First-principles data

| compound | method | 0–0 transition energy [eV] | S (Huang-Rhys factor) | z-axis Stark dipole moment [D] |
|---|---|---|---|---|
| VV⁰ in 3C-SiC with cap Ge+Ge+Ge at (+2, +2, +2)% strain | PBE | 1.222 | 0.999 | -4.86 |